Calculated properties

optB88-vdW run on Mg-La-Pd compound Mg₂LaPd [Cmcm, orthorhombic], (1 0 0) surface plane, d_slab = 10.7 Å (remark: doubtful: it includes the strain energy of another functional's geometry) finished: γ_surf = 1.03 J/m2
HSE12s run on Sc2Co2Si [C2/c], (100) surface, 12.7 Å film (remark: doubtful: it includes the strain energy of another functional's geometry) finished: γ_surf = 1.86 J/m2
EAM (force field) run on Pt-Cu compound Pt₅Cu [Cmmm, orthorhombic], (0 1 0) surface plane, d_slab = 5.8 Å finished: γ_surf = 2.43 J/m2
PBEsol run on tantalum molybdenum nitride Ta₂MoN₃ [P6̄m2, hexagonal], (112̄0) surface plane, d_slab = 7.3 Å finished: γ_surf = 2.78 J/m2
r²SCAN run on magnesium indium selenide MgIn₂Se₄ [I4̄2m, tetragonal], (1 0 1) surface plane, d_slab = 10.3 Å finished: γ_surf = 0.49 J/m2
r²SCAN run on Yb5Si3 [P63/mcm], (10-11) surface, 4.8 Å film (remark: doubtful) finished: γ_surf = 0.95 J/m2
r²SCAN run on Bi₃PS₃(0 1 0) surface [P2₁/m, monoclinic], d_slab = 6.1 Å (remark: doubtful: it includes the strain energy of another functional's geometry) finished: γ_surf = 0.61 J/m2
r²SCAN run on Au-Cu-Zn compound AuCu₂Zn [Pmmm, orthorhombic], (1 1 0) surface plane, d_slab = 13.1 Å finished: γ_surf = 1.14 J/m2
HSEsol run on TiPt2Zn2 [C2/m], (100) surface, 9.2 Å film (remark: doubtful: it includes the strain energy of another functional's geometry) finished: γ_surf = 2.01 J/m2
LDA run on K₂Pb₂Ge₂O₇(101̄0) surface [P3̄, trigonal], d_slab = 15.0 Å (remark: doubtful: it includes the strain energy of another functional's geometry) finished: γ_surf = 0.69 J/m2
SevenNet-l3i5 (machine-learned potential) run on Zr4NiP [P4/mcc], (101) surface, 4.1 Å film finished: γ_surf = 1.39 J/m2
LDA run on MgPtAs [F-43m], (110) surface, 12.8 Å film (remark: doubtful: it includes the strain energy of another functional's geometry) finished: γ_surf = 1.16 J/m2